[HISS + transition-state theory with r2SCAN prefactors] oxygen vacancy in amorphous Ga₂O₃, 180-atom cell, configuration 5 (remark: a learned potential made the glass; not checked against measurements): log10 D_eff [cm²/s] (T = 100 °C, E_F = CBM, trapping at q = 0) = -47.7, log10 D_eff [cm²/s] (T = 200 °C, E_F = CBM, trapping at q = 0) = -37.7, log10 D_eff [cm²/s] (T = 300 °C, E_F = CBM, trapping at q = 0) = -31.2, log10 D_eff [cm²/s] (T = 400 °C, E_F = CBM, trapping at q = 0) = -26.6
[transition-state theory on HSE06-D3(BJ)//r2SCAN+rVV10] amorphous TiO₂ with 4.1 OH per 100 Å² of surface, reaction Ru(tmm)(CO)3 → Ru(tmm)(CO)2* + CO (Ru(tmm)(CO)3 = tricarbonyl(trimethylenemethane)ruthenium) at a full inhibitor layer of pyridine (bound by pyridine + H* → C5H6N*; 1.4 per nm²), less one molecule per cell,, in-plane cell area 1.46 nm², pressure of the gas 10 Pa (remark: not checked against measurements; an unconfirmed saddle; one patch of a glass that a learned potential made; with estimated vibrations): common logarithm of the net per-site reaction rate in s⁻¹ at 150 °C, competition from other reactions ignored = -13.9, common logarithm of the net per-site reaction rate in s⁻¹ at 250 °C, competition from other reactions ignored = -11.4, common logarithm of the net per-site reaction rate in s⁻¹ at 350 °C, competition from other reactions ignored = -9.7
[r2SCAN on HSE06 geometries] HfO₂ in Pca2₁, oxygen-site vacancy neighboring an oxygen-site vacancy, charge +1, spin 1/2, on the O site with 3 Hf at a mean 2.10 Å and the O site with 4 Hf at a mean 2.18 Å, about C1 symmetry, nucleus: Hf with 6 O at 2.03 to 2.20 Å, 5.12 Å from the atom with the most spin (remark: the electron may be partly the host's own): atomic spin population (Voronoi partitioning) = 0.030 electrons
[r2SCAN] Ga-substituted polar orthorhombic Hf₀.₅Zr₀.₅O₂ with Ga on 12.5% of cation sites and 3.12% of the O sites vacant to compensate it, one Hf₁₄Zr₁₄Ga₄O₆₂ quasi-random supercell as a single-domain (001) film, equibiaxial strain of -2%, Voigt axes set with 1 on the long axis and 3 on the polarization vector counted from the fluorite structure (remark: not checked against measurements): elastic constant C44 = 75 GPa, elastic constant C55 = 63 GPa, elastic constant C66 = 94 GPa
[ωB97X-D3(BJ)] gaseous CHF2CF2CH2F⁻, doublet, in loosely held pieces, anion of: 1,1,2,2,3-pentafluoropropane (remark: the ion is at best metastable): closest C-F distance = 1.380 Å, closest C-H distance = 1.084 Å, shortest C-C distance = 1.474 Å
[r2SCAN] amorphous InGaZnO4 of low density (5.53 g/cm³), O atom (bonded to 1 In, 1 Ga and 1 Zn; 2.77 Å from the defect) at interstitial H (charge -1; as a hydroxyl; nearest metals Ga at 2.4 Å, In at 2.6 Å, In at 2.7 Å, Ga at 2.7 Å and Ga at 2.9 Å) (remark: such values missed their lab check; a learned potential made the glass; metals trap two of the electrons, and in HSE06 such forms are almost never as stable as charge +1): nuclear quadrupole coupling constant C_Q of ¹⁷O = 3.63 MHz, η (EFG) = 0.63
[r2SCAN ΔSCF on r2SCAN+rVV10 geometries] α-cristobalite SiO₂(101) with 4.9 Q³ silanols/nm², O atom (in Cl4HOSi2; bonded to H and Si; accepting an H bond from O, donating an H bond to O) of the adsorbed product of the step O-Si(SiCl3)Cl2* + H2O → O-Si(SiCl3)Cl(OH)* + HCl (earlier: Si2Cl6 binds at O-H and loses Cl as HCl; SiCl3 = trichlorosilyl), at a coverage of 0.61/nm² (remark: its lab check passed, but had no case like this; the product may have lower forms): E_B(O 1s) (adsorbate-free surface E_vac = 0, calibrated to one experimental line) = 538.48 eV, O 1s core-level shift with respect to the substrate line = 0.51 eV, O 1s initial-state shift vs. the substrate line = 0.42 eV, O 1s core-level shift from the substrate line (final-state part only) = 0.09 eV
[HSE06 (partly with r2SCAN force constants) + T-matrix and Boltzmann transport] β-Si₃N₄ in P6₃/m, aluminum replacing silicon, defects of charge -1 at 1 × 10²⁰ cm⁻³, no scattering by free electrons or holes (remark: the same calculation in r2SCAN missed its lab check on dopants that give free carriers; this method makes the pure crystal's conductivity far too high): average defect scattering rate of 2 THz phonons from mass contrast alone = 0.00020 ns⁻¹, average defect scattering rate of 3 THz phonons from mass contrast alone = 0.0014 ns⁻¹, average defect scattering rate of 4 THz phonons from mass contrast alone = 0.0034 ns⁻¹, average defect scattering rate of 6 THz phonons from mass contrast alone = 0.023 ns⁻¹, average defect scattering rate of 8 THz phonons from mass contrast alone = 0.086 ns⁻¹, average defect scattering rate of 12 THz phonons from mass contrast alone = 0.12 ns⁻¹
[rev-vdW-DF2] an adlayer of CH3C on Si/Ti-terminated C54-TiSi2(131) (axes a < b < c), 1.11 nm² cell (remark: not checked against measurements): ΔE_f per adsorbate at 0.9 nm^-2 vs. CH₄(g) and H₂(g), mean = 1.32 eV, ΔE_f per adsorbate at 1.8 nm^-2 vs. CH₄(g) and H₂(g), mean = 1.27 eV, ΔE_f per adsorbate at 2.7 nm^-2 vs. CH₄(g) and H₂(g), mean = 1.34 eV, ΔE_f per adsorbate at 3.6 nm^-2 vs. CH₄(g) and H₂(g), mean = 1.38 eV, ΔE_f per adsorbate at 5.4 nm^-2 vs. CH₄(g) and H₂(g), mean = 1.46 eV, ΔE_f per adsorbate at 7.2 nm^-2 vs. CH₄(g) and H₂(g), mean = 1.58 eV
[rev-vdW-DF2] Mo(CO)2 adsorbed on Mo(110): Bader charge on the adsorbate (net) = -1.83 e, ΔΦ (after minus before adsorption) at one adsorbate per 1.12 nm² = -0.12 eV, highest adsorbate normal-mode frequency (harmonic approximation) = 1153 1/cm
[r2SCAN+rVV10] Ru(0001) surface with a 1/4 ML p(2×2) oxygen adlayer in hcp hollow sites, Ta atom (bonded to 5 Cl, and to O of the surface) of intact adsorbed TaCl5, at a coverage of 0.99/nm²: smallest bond length d(Ta–Cl) = 2.31 Å, longest Ta–Cl bond = 2.64 Å, Ta–O bond length to the surface = 2.01 Å, height h above the top non-H atom of the adsorbate-free slab = 1.6 Å
[LAK + Landauer transport] the Σ25 (710)[001] symmetric tilt grain boundary in fcc Rh (remark: the same calculation in r2SCAN missed its lab check): specific resistance = 0.254 fΩ m², mean electron reflectance = 37.8 %, area-normalised Landauer conductance, G/A = 1.488 ×10¹⁵ S/m²